First-principles data

a-Al₂O₃ with a crystalline Ta₃Nb metal gate, interfacial oxygen 2 nm⁻² was studied in r²SCAN (remark: a learned potential made the glass), where its work function of the parted electrode equals 4.609 eV and its unrelaxed work of separation equals 2.525 J/m².